{"compound": "CaIn2O6Ti", "space_group": "R3, No. 146", "method": "HSE12", "calculated smallest direct gap [eV]": 4.838}
{"compound": "ordered Si0.5Ge0.5", "space_group": "R-3m, No. 166", "system": "+0.75% biaxial strain in the (0001) plane", "method": "hybrid DFT (HSE06)", "calculated smallest direct gap [eV]": 1.143}
{"compound": "Li2GaAlSe2S2", "space_group": "C2", "method": "r2SCAN0", "calculated smallest direct gap [eV]": 4.277}
{"compound": "AgBO4Si", "space_group": "I-4, No. 82", "method": "evGW0@PBEsol", "calculated smallest direct gap [eV]": 5.945}
{"compound": "ZnInNO", "space_group": "Pmc21", "method": "hybrid DFT (HSE06)", "calculated smallest direct gap [eV]": 1.122}
{"compound": "AlIn3P3Sb", "space_group": "Pm", "method": "DFT-LDA", "remark": "doubtful: the gap is so narrow that the bands may be crossed or inverted", "calculated smallest direct gap [eV]": 0.065}
{"compound": "Ba6S5Te", "space_group": "C2/m, No. 12", "method": "DFT (PBEsol)", "calculated smallest direct gap [eV]": 1.923}
{"compound": "YAlCO", "space_group": "R-3m", "method": "DFT-LDA", "calculated smallest direct gap [eV]": 0.995}